{"formula": "ordered Ga0.75Al0.25N", "sg": "P3m1", "case": "-2.4% (0001) biaxial strain", "xc": "GFN1-xTB (tight binding)", "energy relative to the unstrained cell [meV/atom]": 10.32, "mean in-plane stress, positive in tension [GPa]": -5.571}
{"formula": "CuPN2", "sg": "I-42d", "case": "-3.6% uniaxial strain along [001]", "xc": "r2SCAN", "energy relative to the unstrained cell [meV/atom]": 8.211, "uniaxial stress, positive in tension [GPa]": -7.301}